Calculated properties

HSE06 run on CrMo2Ru6Si3 (Immm, orthorhombic) (remark: doubtful: the cell isn't fully relaxed) finished: magnetic moment per atom = 0.50 μB per atom
r2SCAN run on Mn2Co4Al3In3 (I4/mmm) (remark: doubtful: two programs disagree under PBEsol) finished: magnetic moment per atom = 0.82 μB per atom